At the LAK on r²SCAN geometries level, a Zn atom (bonded to 6 O; 3.89 Å from the defect) at interstitial H (charge -1; as H on metal; nearest metals In at 1.8 Å, In at 2.0 Å, Ga at 2.7 Å, Zn at 2.7 Å and Zn at 3.0 Å) in amorphous form of InGaZnO$_4$ (remark: such values missed their lab check; a learned potential made the glass; usually not the lowest form at this charge; includes a lasting rearrangement of the glass; the sign means little, as η is near 1) shows a ⁶⁷Zn quadrupolar coupling constant C_Q of -17.3 MHz.